Formula & Space group & Case & Method & Remark & Result \\
\hline
NaTl2CrCl6 & #164 & (10-10) slab, 11.9 Å thick & PBEsol & - & calculated band-gap energy 1.7 eV \\
TiTa2Si2 & #127 & Sb-for-Si substitution (Sb_{Si}), sublattice concentration 1/12 & vdW-DF-cx & doubtful: it includes the strain energy of another functional's geometry & energy of substitution 2.9 eV \\